formula  case  theory  remark  result
2×1-reconstructed Si(001) with unrebonded SB steps, otherwise H-terminated  reaction Si3H8(g) → Si2H5* + SiH3* (dissociative adsorption) at two neighbouring atoms of a step's edge (bare Si and bare Si), 4.73 nm² surface cell  r2SCAN+rVV10  this method missed its lab check on barriers; a spin crossing wasn't calculated  barrier height referenced to the adsorbed state 0.59 eV; TS energy vs. separated reactants 0.13 eV; activation energy of the reverse reaction 2.60 eV; overall activation energy, largest rise from any state to a later one 0.59 eV
OH-terminated α-quartz SiO2(0001) (geminal silanols, 9.7 OH/nm²)  etch step (*O)2SiCl2 + HF(g) → (*O)SiCl2F + *OH (HF breaking the Si-O back bond), 1.44 nm² surface cell  RPBE//r2SCAN+rVV10  r2SCAN+rVV10 missed its lab check on barriers  E_act (adsorbed reactants → TS) 1.65 eV; ETS (relative to separated reactants) 1.50 eV; reverse barrier height 1.15 eV